First-principles data

- Ge2MgSb7Te14 (space group Cm, No. 8), distant dopant pair: LDA (remark: doubtful: it includes the strain energy of another functional's geometry) pair association energy (negative favors association) 0.159 eV
- Sr9YAg4Zn2 (space group P1, No. 1), near configuration: PET-MAD-S 1.6 (machine-learned potential) pair association energy (negative favors association) -0.233 eV
- Cu4Zn2Sn2SeS7 (space group Cc, No. 9), distant dopant pair: r²SCAN pair association energy (negative favors association) -0.018 eV
- Fe8Pt7Sb (space group I4/mmm, No. 139), intermediate pair configuration: SevenNet-l3i5 (machine-learned potential) pair association energy (negative favors association) -0.496 eV
- Ir13AuRh2 (space group Cm, No. 8), near configuration: PET-MAD-S 1.6 (machine-learned potential) pair association energy (negative favors association) -0.135 eV
- Au8Cu7Mo (space group Fmmm, No. 69), near configuration: GAM (remark: doubtful: it includes the strain energy of another functional's geometry) pair association energy (negative favors association) -1.316 eV
- Ag8Al7Sn (space group Cm, No. 8), distant dopant pair: PBEsol (remark: doubtful) pair association energy (negative favors association) -0.166 eV
- Sr4Sn2PO7 (space group Cm, No. 8), intermediate pair configuration: r2SCAN+D3(BJ) pair association energy (negative favors association) -4.191 eV
- CdPd8Te6 (space group Cm, No. 8), near configuration: PET-OMat-S (machine-learned potential) pair association energy (negative favors association) 0.089 eV
- Hg3Zn5FeSe9 (space group P3, No. 143), distant dopant pair: r2SCAN+rVV10 (remark: doubtful) pair association energy (negative favors association) 0.103 eV
- Zn25Cd2 (space group P1), middle pair: r2SCAN+D3(BJ)+SOC (remark: doubtful: it includes the strain energy of another functional's geometry) pair association energy (negative favors association) -0.104 eV
- CaHf5Al2N2 (space group P-1, No. 2), distant dopant pair: optB88-vdW (remark: doubtful: it includes the strain energy of another functional's geometry) pair association energy (negative favors association) 0.099 eV